Simulation summary

Crystal & Symmetry & Theory & Heat of formation [eV per atom] \\
\hline
Sr$_2$Au$_3$Ga & Pmm2, No. 25 & GGA-PBEsol & -0.7 \\